Simulation summary

Formula & Symmetry & System & Method & Calculated E_gap [eV] \\
\hline
Po3Bi2 & R-3m & sheet, 1 layer & TASK & 1.16 \\
La5FeAg2 & Pbam, no. 55 & - & HISS+SOC & 0.00 \\